Computed values

At the HSE06+SOC level, holes in Sr$_{2}$Bi$_{2}$O$_{2}$S$_{3}$ in No. 12 shows a highest power factor over relaxation time (300 K) of 7.7 ×10¹⁰ W/(m K² s), a highest power factor over relaxation time (600 K) of 24 ×10¹⁰ W/(m K² s) and a highest power factor over relaxation time (900 K) of 42 ×10¹⁰ W/(m K² s).

At the HSE06 hybrid DFT level, holes in NdZnPO in No. 166 shows a Seebeck coefficient at 300 K (doping 1e+18 per cm³) of 522 μV/K, a Seebeck coefficient at 300 K (doping 1e+19 per cm³) of 326 μV/K, a Seebeck coefficient at 300 K (doping 1e+20 per cm³) of 141 μV/K and a Seebeck coefficient at 300 K (doping 1e+21 per cm³) of 22 μV/K.